Simulation summary

- CuTlTe2 (I-42d): TASK calculated band gap 0.00 eV [lab value: CuTlTe2 (phase not stated): band gap = 0.9 eV]
- CoPt₂W (Cmcm): v2-sregTM calculated band gap 0.00 eV
- ZrTeSe₄ (C2/m), ε_biax = +3% in the (100) plane, all other strains zero: rev-vdW-DF2 calculated band gap 0.39 eV
- Be2GeSiSb4 (I-4): HSE06 hybrid DFT calculated band gap 0.53 eV
- C₈H₆N₂S₆ (P2₁/c), at 1.5 GPa: DSH calculated band gap 1.29 eV
- C₁₀H₅Cl₂NO₂ (P1̄): HSE06+D3 calculated band gap 3.91 eV
- Si₂S₃ (R3̄): r²SCAN+rVV10 calculated band gap 0.74 eV
- C6H23N3NiO7S (P-1): HSE06 hybrid DFT calculated band gap 4.97 eV